Simulation summary

H interstitial in amorphous In-Ga-Mg-O (In:Ga:Mg = 1:1:1), charge -1, as a hydroxyl whose O is bonded to Mg at 2.02 Å, In at 2.14 Å, In at 2.64 Å, with the next O 1.66 Å from H by r²SCAN (remark: a learned potential made the glass; this method's wavenumbers just missed their lab check) -> harmonic wavenumber of the O–H stretching mode 3201 cm⁻¹, r(O–H) 0.988 angstrom, net charge on H by Bader partitioning 0.61 e
H interstitial in amorphous In-Al-Zn-O (In:Al:Zn = 3:1:2), charge -1, as a hydroxyl whose O is bonded to Zn at 2.20 Å, In at 2.21 Å, In at 2.32 Å, with the next O 1.67 Å from H by r²SCAN (remark: a learned potential made the glass; this method's wavenumbers just missed their lab check) -> harmonic wavenumber of the O–H stretching mode 3126 cm⁻¹, r(O–H) 0.994 angstrom, net charge on H by Bader partitioning 0.63 e